Simulation summary

Boltzmann equation in r²SCAN+U+rVV10 predicts that triclinic Na3Mn2Cl8 in P-1, triclinic (temperature: 300) has a mean width of the phonons, as a share of their frequency, at 300 K by the Boltzmann equation in r2SCAN+U of 8.47 %.